Simulation summary

| crystal | case | method | remark | ¹⁷O quadrupole coupling constant (C_Q) [MHz] |
|---|---|---|---|---|
| a-InGaZnO4 (cooling rate 3 K/ps) | O atom (bonded to 2 In and 1 Ga; 2.72 Å from the defect) at an O vacancy (charge 0; the missing O was bonded to 1 Ga and 2 Zn; nearest metals Ga at 1.4 Å, Zn at 1.8 Å, Zn at 1.9 Å, Ga at 2.9 Å and Ga at 3.0 Å) | HSE06 on r²SCAN geometries | such values missed their lab check; a learned potential made the glass | 4.50 |